Computed values

compound, symmetry, functional, result
ScLa2Al2, "Cmmm, #65", rVV10, density of states within about 0.2 eV of the Fermi energy 1.236 states/eV per atom
Na2In2S3Te, "C2, #5", TASK, electron band mass 0.47 m0